Simulation summary

In2SSe2 (C2/m, No. 12)
functional: r2SCAN+rVV10
electron mass (along b): 0.15 m_e
electron mass (at 9° from the normal to the ab plane): 0.16 m_e
electron mass (at 9° from a): 0.20 m_e

MgTeO3 (magnesium tellurite) (Pnma, No. 62)
functional: DFT-r2SCAN
electron mass (along c): 0.85 m_e
electron mass (along b): 0.96 m_e
electron mass (along a): 0.98 m_e